crystal & symmetry & system & functional & remark & ⁶⁹Ga A-tensor eigenvalue of least magnitude [MHz] & middle principal value of A(⁶⁹Ga) by magnitude [MHz] & largest-magnitude principal value of the ⁶⁹Ga hyperfine tensor [MHz] \\
\hline
wurtzite GaN & P63mc & Pt on Ga's site, charge -1, spin 1, about C3v symmetry, nucleus: Ga with 4 N at 1.90 to 1.96 Å, 3.42 Å from the atom with the most spin, mean of 3 alike & HSE & the isotropic part lacks core polarization & -14.4 & -16.0 & -16.3 \\